Crystal	Space group	Functional	Mean Bader basin volume V_Bader of Y [Å³]	Mean Bader basin volume V_Bader of H [Å³]	Mean Bader basin volume V_Bader of C [Å³]	Mean Bader basin volume V_Bader of O [Å³]
C18H12O14Y2	P-1	r2SCAN+rVV10	12.0	4.6	9.2	15.9